DFT results

amorphous germanium-antimony-tellurium (13 at.% Ge, 6 at.% Sb and 81 at.% Te)
functional: r2SCAN with HSE06's shift
remark: a learned potential made the glass
index of refraction (n) for 1550 nm light: 4.761

amorphous antimony-tellurium-selenium (27 at.% Sb, 50 at.% Te and 23 at.% Se)
functional: r2SCAN with HSE06's shift
remark: a learned potential made the glass
index of refraction (n) for 1550 nm light: 4.582

amorphous germanium-selenium-sulfur (26 at.% Ge, 39 at.% Se and 35 at.% S)
functional: r2SCAN with HSE06's shift
remark: a learned potential made the glass
index of refraction (n) for 1550 nm light: 2.253

amorphous arsenic-antimony-selenium (18 at.% As, 27 at.% Sb and 55 at.% Se)
functional: r2SCAN with HSE06's shift
remark: a learned potential made the glass
index of refraction (n) for 1550 nm light: 3.286

amorphous Ge20Si12As5Se63
functional: r2SCAN with HSE06's shift
remark: a learned potential made the glass
index of refraction (n) for 1550 nm light: 2.444

amorphous gallium-indium-tellurium (17 at.% Ga, 6 at.% In and 77 at.% Te)
functional: r2SCAN with HSE06's shift
remark: a learned potential made the glass
index of refraction (n) for 1550 nm light: 4.242

amorphous germanium-tellurium (19 at.% Ge and 81 at.% Te)
functional: r2SCAN with HSE06's shift
remark: a learned potential made the glass
index of refraction (n) for 1550 nm light: 4.640

amorphous Si15Ge12Se73
functional: r2SCAN with HSE06's shift
remark: a learned potential made the glass
index of refraction (n) for 1550 nm light: 2.297

amorphous germanium-antimony-selenium (7 at.% Ge, 35 at.% Sb and 58 at.% Se)
functional: r2SCAN with HSE06's shift
remark: a learned potential made the glass
index of refraction (n) for 1550 nm light: 3.244

amorphous arsenic-antimony-tellurium (37 at.% As, 22 at.% Sb and 41 at.% Te)
functional: r2SCAN with HSE06's shift
remark: a learned potential made the glass
index of refraction (n) for 1550 nm light: 4.700

amorphous germanium-antimony-tellurium (5 at.% Ge, 33 at.% Sb and 62 at.% Te)
functional: r2SCAN with HSE06's shift
remark: a learned potential made the glass
index of refraction (n) for 1550 nm light: 4.920

amorphous tin-arsenic-selenium (13 at.% Sn, 32 at.% As and 55 at.% Se)
functional: r2SCAN with HSE06's shift
remark: a learned potential made the glass
index of refraction (n) for 1550 nm light: 3.222

amorphous germanium-arsenic-antimony-selenium (28 at.% Ge, 26 at.% As, 15 at.% Sb and 31 at.% Se)
functional: r2SCAN with HSE06's shift
remark: a learned potential made the glass
index of refraction (n) for 1550 nm light: 4.118

amorphous arsenic-antimony-selenium (23 at.% As, 34 at.% Sb and 43 at.% Se)
functional: r2SCAN with HSE06's shift
remark: a learned potential made the glass
index of refraction (n) for 1550 nm light: 3.711

amorphous indium-germanium-antimony-selenium (9 at.% In, 8 at.% Ge, 12 at.% Sb and 71 at.% Se)
functional: r2SCAN with HSE06's shift
remark: a learned potential made the glass
index of refraction (n) for 1550 nm light: 2.868

amorphous indium-arsenic-tellurium (19 at.% In, 28 at.% As and 53 at.% Te)
functional: r2SCAN with HSE06's shift
remark: a learned potential made the glass
index of refraction (n) for 1550 nm light: 3.885